DFT results

When Li2CePuCl8 (space group No. 10) is calculated with r2SCAN+U shifted to the HSE06 gap, the refractive index at long wavelengths is 1.68, the electronic permittivity is 2.83, the refractive index at 589 nm is 1.70, the birefringence at long wavelengths is 0.065, the birefringence at 589 nm is 0.070 and the Abbe number is 49. We ran r²SCAN on Rb2NaAgF6 (space group No. 225) and found that its mean electron mass is 3.30 electron masses. We ran r²SCAN on PdAuSnSb (space group No. 156) and found that its theoretical band gap with spin-orbit coupling is 0.00 eV. When CdSbP (space group No. 5) is calculated with r2SCAN+rVV10, the electron density of states mass is 0.34 m_e, the effective density of conduction states at 300 K is 4.9e+18 per cm³, the distance to the next conduction band is 1.99 eV, the hole mass is 0.17 m_e, the hole density of states mass is 0.51 m_e and the effective density of valence states at 300 K is 9.1e+18 per cm³. When SrCrCuAs2 (space group No. 119) is calculated with r2SCAN + SOC, the magnetic anisotropy constant is 0.12 MJ/m³, the magnetic anisotropy energy is 0.079 meV per magnetic atom, the magnetic anisotropy field is 0.91 T, the magnetic hardness parameter is 1.16, the bound on the energy product is 23 kJ/m³ and the spin magnetisation is 0.34 T. We ran r²SCAN on ScCoSn (space group No. 63) and found that its resistivity times mean free path along worst axis is 50.6 ×10⁻¹⁶ Ω m². When NdRhZn (space group No. 62) is calculated with r²SCAN, the electrons per atom (filled shells, Nd 5d) is 2.4, the band centre from the Fermi level (filled shells, Nd 5d) is -2.40 eV, the electrons per atom (filled shells, Rh 4d) is 8.6, the band centre from the Fermi level (filled shells, Rh 4d) is -2.28 eV, the electrons per atom (filled shells, Zn 3d) is 10 and the band centre from the Fermi level (filled shells, Zn 3d) is -7.20 eV. When Ni4AlAs3 (space group P-6m2) is calculated with r²SCAN, the energy of formation is -0.33 eV per atom. We ran r2SCAN+U on Mg2Cr2O7 (space group No. 2) and found that its energy above hull is 47 meV/atom and its density is 3.36 g/cm³. When NbGe2 (space group Fddd) is calculated with r²SCAN, the reflectance (450 nm) is 51 %, the reflectance (550 nm) is 55 %, the reflectance (633 nm) is 56 % and the reflectance (650 nm) is 56 %. When Au2Sn2Sb (space group No. 9) is calculated with r2SCAN+rVV10, the volume is 24.7 Å³ per atom. When the Mössbauer hyperfine parameters of 193Ir in Hf2IrN2 (space group No. 139) is calculated with r²SCAN, the isomer shift against Ir metal (Ir) is -0.32 mm/s.